Simulation summary

According to PBEsol on r2SCAN+rVV10 geometries, a free-standing (100) film of 6 cation layers cut from polar orthorhombic (Pca21) HfO2 (polar axis c, with 2 H2O taken up on each face per 25 Å² cell) (remark: the same calculation in r2SCAN+rVV10 missed its lab check; the bare film is only metastable) has a binding energy per adsorbed H₂O relative to the pristine film (negative for favorable binding) of -1.426 eV.
According to rev-vdW-DF2//r2SCAN+rVV10, the reaction NH3(g) + C2H5* → NH2* + C2H6(g) (exchange with a surface group; the molecule's H atom bonds to the surface group's C atom, and the rest of the molecule stays on the surface) at a surface Al atom on AlN(10-10), otherwise clean (hydrogen attached to an adjacent nitrogen atom, in-plane cell area 1.23 nm²) (remark: not checked against measurements) has a transition-state energy above the adsorbed reactants of 1.49 eV, an energy of the transition state with respect to the infinitely separated reactants of -0.43 eV and an Ea,rev (from adsorbed products) of 1.10 eV.
According to r2SCAN, interstitial H in amorphous In-Nb oxide (In:Nb = 5:1) (Fermi level at the conduction band minimum, against ½H2) (remark: a learned potential made the glass; not checked against measurements; single trapped electrons weren't searched, and may be lower in hybrids) has a standard deviation of the defect formation energy across sites (q = +1) of 0.20 eV and a width (standard deviation) of the distribution of formation energies over sites for charge -1 (hydride centers only at -1) of 0.25 eV.
According to LDA, a perovskite BaTiO₃/BaZrO₃ (110) superlattice (3 and 1 cation planes in turn, stress-free, space group Pmm2, pseudocubic axes a ≤ b) (remark: not checked against measurements) has a site-averaged Ti polar displacement δa of 0.000 angstrom, an avg. Ti polar shift ∥ b of 0.000 angstrom and a mean Ti polar displacement along the c axis of 0.173 angstrom.
At the rev-vdW-DF2 level, solid Ga(C8H13O3)3 (C8H13O3 has SMILES CC([O-])=CC(=O)OC(C)(C)C) (P21/c molecular solid, 4 f.u. in each primitive cell, hypothetical packing borrowed from the analogous aluminum compound) shows a density of 1.382 g/cc and a unit-cell length along the unique axis of 15.984 angstrom.
At the r2SCAN+rVV10 level, the reaction Si-N + HBr → Si-Br + H-N of one molecule with one Si-N bond in vitreous Hf₂Si₂O₅N₂ (a single 1.72 Å bond taken as typical, Si under attack has 2 Si–O and 2 Si–N bonds, leaving N bridges 3 Si with angles of 109° and 128° to the attacked bond) (remark: a learned potential made the glass; other bonds change too; the molecule splits at another bond first; the attacked bond doesn't fully break) shows a zero-point energy correction to the reaction energy (relative to the free gas and the empty glass) of 0.17 eV.
According to r2SCAN-D4//ωB97X-D3(BJ), gas-phase oxidative addition of HF at Rh(C₂H₄)₂(acac) to form RhH(C₂H₄)₂(acac)F (acac: acetylacetonate) (remark: the same calculation in ωB97M-V missed its lab check on transition metals' reaction enthalpies) has an enthalpy of reaction at 298 K of 45.5 kJ/mol.
According to HSE06-D3(BJ)//r2SCAN+rVV10, the reaction OH* + tBuOH → OtBu* + H2O (surface group's replacement) on OH-terminated α-cristobalite SiO₂(101) with 4.9 OH nm⁻² as single silanols (calculated in a cell of 1.63 square nanometers) has a theoretical E_LUMO − E_HOMO of the thin slab before the step (surface states counted) of 7.75 eV, a slab HOMO energy vs. vacuum before reaction of -9.19 eV, a position of the initial slab's lowest empty electronic state relative to E_vac of -1.44 eV, a theoretical gap between the highest occupied and lowest unoccupied levels of the thin slab at the transition state (surface states included) of 7.21 eV, a theoretical thin-slab band gap including surface states after the reaction and removal of any gaseous product of 7.07 eV and a highest occupied orbital energy E_HOMO of the reacted slab (vacuum level at zero, any gaseous product desorbed) of -8.21 eV.